According to PW6B95-D3(BJ)//ωB97X-D3(BJ), the oxidative-addition channel of the gas-phase Rh(acac)(CO) + H2O reaction leading to RhH(acac)(OH)(CO) (acac: acetylacetonate) (remark: the same calculation in ωB97M-V missed its lab check on activation energies) has an activation enthalpy at 298 K relative to the separated reactants on the singlet surface of 17.7 kJ/mol.
At the r²SCAN-D4//ωB97X-D3(BJ) level, the gas-phase reaction HfCp2Cl2 + cyclo[NHSiH2NHSiH2] → Hf(NHSiH2NHSiH2Cl)Cp2Cl (second reactant: a molecular model of a silazane ring of two Si; surface modeled: silicon nitride) (remark: not checked against measurements; a structure keeps a stray imaginary mode) shows an activation enthalpy at 298 K relative to the separated reactants on the singlet surface of 16.9 kJ/mol.
According to r²SCAN-D4//ωB97X-D3(BJ), the gas-phase reaction WCl5 + Si(OH)(OSiH3)3 → W(OH)Cl4 + SiCl(OSiH3)3 (second reactant: a molecular model of a lone silanol; surface modeled: silica) (remark: not checked against measurements; strong spin-orbit coupling is left out) has an enthalpy of activation at 298 K (doublet pathway, from separated reactants) of 25.8 kJ/mol.
At the ωB97M(2)//PBE0-D3(BJ) level, the gas-phase reaction Ti(NMe2)3(NiPr2) → Ti(NHiPr)(NMe2)3 + propene (remark: not checked against measurements) shows a ΔH^‡(298 K), single step of 282.2 kJ/mol.
According to ωB97M(2)//PBE0-D3(BJ), the gas-phase reaction SiH2Me2 + H2O → SiHMe2(OH) + H2 (remark: not checked against measurements; the barrier from the reactants' complex may be much higher) has a single-step enthalpy of the transition state relative to separated reactants at 298 K of 153.7 kJ/mol.
At the PW6B95-D3(BJ)//ωB97X-D3(BJ) level, the gas-phase reaction Si(CH3)4 + HCl → SiCl(CH3)3 + CH4 (remark: the same calculation in ωB97M-V missed its lab check on activation energies) shows an activation enthalpy at 298 K relative to the separated reactants on the singlet surface of 143.2 kJ/mol.
According to r²SCAN-D4//ωB97X-D3(BJ), the gas-phase protolysis SiBr4 + CH3OH → SiBr3OCH3 + HBr (remark: the same calculation in ωB97M-V missed its lab check on activation energies) has an activation enthalpy at 298 K relative to the separated reactants on the singlet surface of 51.4 kJ/mol.
According to PBE0-D3(BJ), the gas-phase reaction SnCl3(NiPr2) → SnHCl3 + iPrN=CMe2 (remark: not checked against measurements) has a ΔH^‡(298 K), single step of 198.3 kJ/mol and a STS − S_reactants at 298 K and 1 bar, single step of -12 J/(mol K).
According to r²SCAN-D4//PBE0-D3(BJ), the gas-phase reaction SnCl3(OiPr) → SnHCl3 + Me2CO (remark: not checked against measurements) has a ΔH^‡(298 K), single step of 166.0 kJ/mol.
According to ωB97M(2)//PBE0-D3(BJ), the gas-phase reaction GaCl2(OMe) → GaHCl2 + HCHO (remark: not checked against measurements) has a ΔH^‡(298 K), single step of 163.7 kJ/mol.
According to CCSD(T)//PBE0-D3(BJ), the gas-phase reaction ZrCl3(OiPr) → ZrCl3(OH) + propene (remark: not checked against measurements) has a ΔH^‡(298 K), single step of 230.0 kJ/mol.
At the PW6B95-D3(BJ)//ωB97X-D3(BJ) level, the gas-phase silylation SnCl4 + SiH4 → Sn(SiH3)Cl3 + HCl (remark: not checked against measurements) shows an activation enthalpy at 298 K relative to the separated reactants on the singlet surface of 188.9 kJ/mol.
At the PW6B95-D3(BJ)//ωB97X-D3(BJ) level, the gas-phase protolysis Ti(N(CH3)2)4 + N2H4 → Ti(N(CH3)2)3(NH2NH) + HN(CH3)2 (remark: the same calculation in ωB97M-V missed its lab check on activation energies) shows an activation enthalpy at 298 K relative to the separated reactants on the singlet surface of 30.8 kJ/mol.
At the ωB97M-V//ωB97X-D3(BJ) (ωB97X-V for some structures) level, the gas-phase reaction MoO2Br2 + Si(NH2)4 → MoO(NHSi(NH2)3)(OH)Br2 (second reactant: a molecular model of an amino group; surface modeled: silicon nitride) (remark: not checked against measurements; another of the model's groups binds in the highest saddle, which may lie too low) shows an activation enthalpy at 298 K relative to the separated reactants on the singlet surface of 55.5 kJ/mol.
According to ωB97M(2)//PBE0-D3(BJ), the gas-phase reaction Si(OiPr)4 + HF → SiF(OiPr)3 + iPrOH (remark: not checked against measurements; the barrier from the reactants' complex may be much higher) has a single-step enthalpy of the transition state relative to separated reactants at 298 K of 54.9 kJ/mol.
According to ωB97M(2)//PBE0-D3(BJ), the gas-phase reaction La(vinyl)3 → LaH(vinyl)2 + C2H2 (remark: not checked against measurements; the saddle lies below the separated products) has a ΔH^‡(298 K), single step of 151.3 kJ/mol.
According to r²SCAN-D4//PBE0-D3(BJ), the gas-phase reaction PH2(OEt) → PH2(OH) + C2H4 (remark: not checked against measurements) has a ΔH^‡(298 K), single step of 232.8 kJ/mol.
At the r²SCAN-D4//PBE0-D3(BJ) level, the gas-phase reaction SnCl3(OMe) → SnHCl3 + HCHO (remark: not checked against measurements) shows a ΔH^‡(298 K), single step of 213.3 kJ/mol.
According to ωB97M-V//ωB97X-D3(BJ), the gas-phase reaction Al(CH3)3 + cyclo[NHSiH2NHSiH2] → Al(cyclo[NSiH2NHSiH2])(CH3)2 + CH4 (second reactant: a molecular model of a silazane ring of two Si; surface modeled: silicon nitride) (remark: not checked against measurements; a structure keeps a stray imaginary mode) has an activation enthalpy at 298 K relative to the separated reactants on the singlet surface of 6.8 kJ/mol.
According to ωB97M-V//PBE0-D3(BJ), the gas-phase reaction SiMe3(nBu) → SiHMe3 + C4H8 (C4H8: 1-butene) (remark: not checked against measurements) has a ΔH^‡(298 K), single step of 358.1 kJ/mol, a single-step Gibbs free energy barrier at 298 K and 1 bar of 357 kJ/mol, a single-step Gibbs free energy barrier at 500 K and 1 bar of 356 kJ/mol and a single-step Gibbs free energy barrier at 700 K and 1 bar of 355 kJ/mol.
At the PBE0-D3(BJ) level, the gas-phase reaction Zr(NHiPr)(NMe2)3 → Zr(NH2)(NMe2)3 + propene (remark: not checked against measurements) shows a ΔH^‡(298 K), single step of 271.5 kJ/mol and a STS − S_reactants at 298 K and 1 bar, single step of -8 J/(mol K).
At the CCSD(T)//PBE0-D3(BJ) level, the gas-phase reaction SiMe3(NHiPr) → SiHMe3 + HN=CMe2 (remark: not checked against measurements) shows a ΔH^‡(298 K), single step of 317.4 kJ/mol.
At the ωB97M(2)//PBE0-D3(BJ) level, the gas-phase reaction SnH3Br → SnH2 + HBr (remark: not checked against measurements) shows a ΔH^‡(298 K), single step of 201.9 kJ/mol.
According to ωB97M-V//ωB97X-D3(BJ), the gas-phase abstraction SiH2I2 + SiH3 → SiH2I + SiH3I (remark: this method missed its lab check on activation energies) has an enthalpy of activation at 298 K (doublet pathway, from separated reactants) of 22.6 kJ/mol.